Computed values

LDA + Kubo-Greenwood on PBEsol geometries predicts that randomly placed interstitial O atoms in CoSi [P213] (3.1 per 100 lattice sites, begun with parallel moments, atoms at rest, averaged over directions, two spin channels in parallel) (remark: not checked against measurements; spin mixing could raise it; unreliable and perhaps mostly an artifact, as the method gives even the perfect crystal a sizable resistivity; the host has few or slow carriers, so it may be off severalfold) has a residual electrical resistivity of 502 μΩ·cm and a specific residual resistivity of the defects ρ0/c of 160 μΩ cm per % of sites.

r²SCAN + Kubo-Greenwood on PBEsol geometries gives randomly distributed substitutional Al on Si sites in cubic NiSi₂ (nickel disilicide) [Fm3̄m] (c = 12.1/100 per lattice site, or 18% relative to Si sites only, static ions, directional average) (remark: over 15% unsure, as the sampled cells differ; the extrapolation to zero broadening is over 20% unsure; the cells have too few levels near the Fermi level for a sure extrapolation; may be somewhat high, as the method gives the perfect crystal a resistivity too; functionals differ widely on it) a residual electrical resistivity of 7.4 μΩ·cm and a specific residual resistivity of the defects ρ0/c of 0.61 μΩ cm per % of sites.

LDA + Kubo-Greenwood on PBEsol geometries gives randomly distributed F interstitials in tetragonal CuAl₂ (copper dialuminide) [I4/mcm] (defect-to-lattice-site ratio 6.2:100, frozen ions, orientationally averaged) (remark: not checked against measurements) a residual electrical resistivity of 20.0 μΩ·cm and a specific residual resistivity of the defects ρ0/c of 3.2 μΩ cm per % of sites.

PBEsol + Kubo-Greenwood predicts that randomly distributed substitutional Co on Si sites in cubic CoSi₂ (cobalt disilicide) [Fm3̄m] (2.9 defects per 100 total sites or 4% of Si sites, initial moments parallel, no phonons, isotropic average, spin-up and spin-down conductivities summed) (remark: spin mixing could raise it) has a residual electrical resistivity of 72.0 μΩ·cm and a specific residual resistivity of the defects ρ0/c of 25 μΩ cm per % of sites.

r²SCAN + Kubo-Greenwood on PBEsol geometries predicts that randomly distributed substitutional Rh on Si sites in orthorhombic RhSi (rhodium silicide) [Pnma] (c = 12.0/100 per lattice site, or 24% relative to Si sites only, static ions, directional average) (remark: the host has few or slow carriers, so it may be off severalfold; the lattice partly rebuilt itself on relaxing; a cell changed shape, which a film might not allow; not fully relaxed) has a residual electrical resistivity of 181 μΩ·cm and a specific residual resistivity of the defects ρ0/c of 15 μΩ cm per % of sites.